* Cu (Fm-3m), Co-F pair (Co on Cu's site and F on Cu's site), 108-site supercell, 2.09 Å apart, on lattice sites 2.53 Å apart, sharing 4 host neighbours: r²SCAN (remark: a lower filling of the d orbitals may be missing) magnetic moment of Co 1.87 μB, magnetic moment of F 0.01 μB
* Rh (Fm-3m), solute Co on the (111) surface, unreconstructed, with the B step (close-packed, with a triangular microfacet), on the vicinal (332) surface with terraces 12.3 Å wide, one Co per 8.0 Å of step, with Co as an adatom on the terrace, in an fcc hollow: PBEsol magnetic moment of Co 2.0 μB